Computed values

r2SCAN predicts that tetragonal MgNiSi (P4/nmm) has a spectral width of the hyperbolic regime of 0.00 eV and a mean imaginary dielectric constant ε₂ due to interband transitions at wavelengths of 800 to 2500 nm of 22.
r2SCAN gives tetragonal La₂Ir₄ZnSn₃ (P4̄m2) a La 5d orbital occupancy per atom of 2.1, a centroid of the occupied La 5d PDOS (EF = 0) of -2.69 eV, a La 4f orbital occupancy per atom of 0.2, a centroid of the occupied La 4f PDOS (EF = 0) of -1.80 eV, an Ir 5d orbital occupancy per atom of 8.2 and a centroid of the occupied Ir 5d PDOS (EF = 0) of -2.54 eV.
r²SCAN shifted to the HSE06 gap predicts that tetragonal BiCuOTe (P4/nmm) has a theoretical energy difference ΔE (absorption onset minus band gap) of 0.46 eV, an optical absorption edge at 10 μm⁻¹ (direct transitions only) of 1.59 eV, an α_direct at λ = 589 nm of 29 per μm and an ideal PCE at 0.5 μm absorber thickness (direct transitions only) of 8.6 %.
r2SCAN gives triclinic AcPa₉O₂₀ (P1̄) a net magnetic moment μ of 0.27 μB/atom.
r2SCAN predicts that orthorhombic CrRuAs (Pnma) has a mean atomic volume of 14.8 Å³/atom.
r²SCAN+rVV10 gives monoclinic La₄P₂TeSe (P2/m) a La 5d orbital occupancy per atom of 2.0, a La 4f orbital occupancy per atom of 0.2, a centroid of the occupied La 4f PDOS (EF = 0) of -2.33 eV, a P 3p orbital occupancy per atom of 3.8, a centroid of the occupied P 3p PDOS (EF = 0) of -2.59 eV and a Te 5s orbital occupancy per atom of 1.6.
r²SCAN+rVV10 predicts that CoFeSe4 (P2/m) has a 11 component of the elastic stiffness tensor in Voigt notation of 48.3 GPa, a 12 component of the elastic stiffness tensor in Voigt notation of 32.0 GPa, a 13 component of the elastic stiffness tensor in Voigt notation of 30.6 GPa, a 22 component of the elastic stiffness tensor in Voigt notation of 132 GPa, a 23 component of the elastic stiffness tensor in Voigt notation of 48.3 GPa and a 33 component of the elastic stiffness tensor in Voigt notation of 121 GPa.
r2SCAN predicts that monoclinic Zr₂TiNi₄P₄ (Pm) has an optical dielectric constant (real part, 633 nm) of 5.7 and an imaginary part of the dielectric constant at a wavelength of 633 nm of 20.
r²SCAN+rVV10 predicts that monoclinic C₉H₁₂N₄O₂S (C2/m) has an avg. Bader charge (C) of 0.66 e, an avg. Bader charge (H) of 0.14 e, an avg. Bader charge (O) of -1.19 e, an avg. Bader charge (N) of -1.31 e and an avg. Bader charge (S) of 0.06 e.
r2SCAN gives tetragonal ScMg₂Ag (I4/mmm) an electric field gradient (EFG) Vzz at scandium nuclei of -0.85 ×10²¹ V/m², an asymmetry parameter of the electric field gradient at Sc of 0.00, a Sc quadrupolar coupling constant CQ (absolute value) of 4.50 MHz, a highest NQR transition frequency for Sc of 0.964 MHz, an electric field gradient (EFG) Vzz at silver nuclei of -1.84 ×10²¹ V/m² and an asymmetry parameter of the electric field gradient at Ag of 0.00.
r²SCAN+rVV10 shifted to the HSE06 gap gives triclinic C₄H₆CdClN₃O₃S (P1̄) an optical absorption edge at 1 μm⁻¹ (direct transitions only) of 6.51 eV, a theoretical energy difference ΔE (absorption onset minus band gap) of 0.23 eV, an optical absorption edge at 10 μm⁻¹ (direct transitions only) of 6.86 eV, an α_direct at λ = 589 nm of 0.00 per μm and an ideal PCE at 0.5 μm absorber thickness (direct transitions only) of 0.0 %.
r²SCAN+rVV10 predicts that rhombohedral RbScPo₂ (R3̄m) has a valence-band separation Ev1 − Ev2 of 0.00 eV.
r2SCAN gives orthorhombic Sr₄InGa₃ (Pmm2) an optical dielectric constant (real part, 633 nm) of -1.1 and an imaginary part of the dielectric constant at a wavelength of 633 nm of 11.
r2SCAN gives Mg2Pd2Si (C2/c) a color coordinate L* of 82, a CIE a* of -1, a CIELAB b* of 4 and a C* (CIELAB color) of 4.
r²SCAN with spin–orbit coupling predicts that monoclinic NaAgBr₄ (P2₁/c) has an energy separation of the spin-split valence bands of 0.00 meV, a valence-band spin-splitting coefficient α of 0.00 eV Å, a conduction band spin-splitting energy of 0.00 meV and a CB spin-splitting coefficient α of 0.00 eV Å.
r2SCAN predicts that orthorhombic MgNiZn₄ (Pmma) has an electric field gradient (EFG) Vzz at magnesium nuclei of -0.66 ×10²¹ V/m², an asymmetry parameter of the electric field gradient at Mg of 1, a Mg quadrupolar coupling constant CQ (absolute value) of 3.17 MHz, a highest NQR transition frequency for Mg of 0.838 MHz, an electric field gradient (EFG) Vzz at nickel nuclei of -0.84 ×10²¹ V/m² and an asymmetry parameter of the electric field gradient at Ni of 0.92.